DFT results

compound	space group	case	theory	Debye temperature (elastic) [K]
AuCu2Ag	P4/mmm, tetragonal	-	DFT (LDA)	259.2
AgCu2	Cmcm	-	DFT-PBEsol	259.5
CsCl-type YPd	-	-	MEAM (force field)	291.6
LuFeSi	P-62m	-	PET-OMat-S (machine-learned potential)	337.6
K4Na2AsBi	P-6m2, hexagonal	-	DFT-r2SCAN	191.1
InAl4AsSb4	I-4, tetragonal	under 1 GPa pressure	DFT-r2SCAN	289.1
Pd2AsTe	P-6m2, hexagonal	-	DFT-r2SCAN	196.2
B2AsN	P-4m2	-	DFT-HSE06	954.8
Ni8GaGe2	Immm, orthorhombic	-	DFT-PBEsol	420.5
Ta4Fe2NiPtSn4	I-4	-	DFT-PBEsol	332.2
Ti2CrZn	P4/mmm	-	DFT-PBEsol	367.7
CaRhO6Br	P312, trigonal	-	DFT-r2SCAN	503.3
W2GaC	R3m	on the lattice of Nb2GaC	DFT-PBEsol	330.0
AgScSe2	P3m1, trigonal	-	DFT-r2SCAN	209.2
Ti2ZrMoC4	C2/m	-	DFT-PBEsol	821.1
Sr4Pt3P	Pmm2, orthorhombic	-	DFT-PBEsol	203.0